Calculated properties

Q: What does DFT (r2SCAN) give for a nearest-neighbor H$_{\mathrm{i}}$–H$_{\mathrm{i}}$ pair in alpha-quartz O$_2$Si [No. 154] (C2-symmetric defect with net charge 0)?
A: The bond length r(H–H) in the defect center is 0.732 Å and the total magnetic moment (spin contribution) is 0 μB.